Formula & Case & Method & Remark & Core-level C 1s binding energy (from the vacuum level of the adsorbate-free surface, calibrated to one measured line) [eV] \\
\hline
amorphous SiO2 with 4.1 Si-CH3 per nm² & C atom (in C11H20O2; bonded to H and 2 C) of reacted 2,2,6,6-tetramethyl-3,5-heptanedione (enol) (turned into C12H23O2 (with CH3 from the slab, on Si)), coverage 0.34 per nm² & HSE06 ΔSCF on r²SCAN+rVV10 geometries & its lab check passed, but had no case like this; one small patch, and a learned potential made the glass; other products may be lower & 288.51 \\